First-principles data

Task: estimate the r2SCAN+rVV10 result for I2 La1 Se4 Sr2 Y2 (#164).
Answer: spectral width of the transparent region above the lowest plasmon frequency 0.00 eV, width of the spectral range with hyperbolic behavior 0.59 eV, C* 16, L* 38, a* value 13 and b* (yellowness/blueness) 10

Task: estimate the r²SCAN result for Ga9 Mg3 O16 (#115).
Answer: spectral width of the transparent region above the lowest plasmon frequency 0.00 eV, width of the spectral range with hyperbolic behavior 0.51 eV, C* 13, L* 20, a* value 0.00 and b* (yellowness/blueness) -13

Q: What does r²SCAN give for cubic perovskite BaNbO<sub>3</sub>?
A: The spectral width of the transparent region above the lowest plasmon frequency is 0.57 eV, the width of the spectral range with hyperbolic behavior is 0.00 eV, the C* is 77, the L* is 49, the a* value is 69 and the b* (yellowness/blueness) is 33.

Task: estimate the r2SCAN+rVV10 result for Bi1 Te4 Y2 (#74).
Answer: spectral width of the transparent region above the lowest plasmon frequency 0.00 eV, width of the spectral range with hyperbolic behavior 0.38 eV, C* 2, L* 63, a* value -1 and b* (yellowness/blueness) -2

Task: estimate the r²SCAN result for KBa5Bi6O18 (P3).
Answer: spectral width of the transparent region above the lowest plasmon frequency 0.00 eV, width of the spectral range with hyperbolic behavior 0.00 eV, C* 14, L* 35, a* value -3 and b* (yellowness/blueness) -14

Task: estimate the r2SCAN+rVV10 result for Ta4N5 (I4/m).
Answer: spectral width of the transparent region above the lowest plasmon frequency 0.00 eV, width of the spectral range with hyperbolic behavior 0.77 eV, C* 8, L* 85, a* value -3 and b* (yellowness/blueness) 8

Q: What does r²SCAN give for Li4 Mg1 N20 Zr15 (#87)?
A: The spectral width of the transparent region above the lowest plasmon frequency is 0.30 eV, the width of the spectral range with hyperbolic behavior is 0.29 eV, the C* is 17, the L* is 47, the a* value is -3 and the b* (yellowness/blueness) is -17.

Q: What does r²SCAN give for rutile tantalum dioxide?
A: The spectral width of the transparent region above the lowest plasmon frequency is 0.94 eV, the width of the spectral range with hyperbolic behavior is 1.93 eV, the C* is 1, the L* is 67, the a* value is 0.00 and the b* (yellowness/blueness) is 1.